Calculations on Mo substituting for Ta in Ta6GaSb [Pm-3] (1 in 24) with MACE-MPA-0 (machine-learned potential) yield a ΔE_sub of -0.25 eV.

Calculations on Pt substituting for Ir (site 2 of 3) in La4Ir3Ga [Pmm2] (1 in 12) with PBEsol yield a ΔE_sub of -1.00 eV.

Calculations on a Sn_Mo center (site 2 of 2) in β-MoMgO4 [C2/m] (1 out of 4) with r²SCAN yield a ΔE_sub of 7.41 eV.

With HSE06, we obtain for a Bi_Mn center (8-fold site) in Mn2La3Sb3O14 [R-3m] (1 out of 4) (remark: doubtful: it includes the strain energy of another functional's geometry) a ΔE_sub of 3.91 eV.